DFT results

1. Sn (Fm-3m): GGA-PBEsol elastic constant C44 18.67 GPa